Calculated properties

With r2SCAN, we obtain for Ag3CuRbFr3 (space group Fmmm) an energy of mixing from Fr3RbAg4 and Fr3RbCu4 in the Pmmm structure of 1.905 meV/atom.